Simulation summary

formula & symmetry & theory & remark & formation energy referenced to the C2/m phases of La$_2$Ag$_2$O$_5$ and Pr$_2$Ag$_2$O$_5$ [meV per atom] \\
\hline
monoclinic LaPrAg$_2$O$_5$ & Cm, #8 & PBEsol & doubtful: the cell and its end members may not have kept one structure & -13.18 \\